Computed values

Within r²SCAN+rVV10, rhombohedral Li₃Tl₃CdBr₈ [R3̄m] is found to have a calculated band-gap energy of 2.29 eV.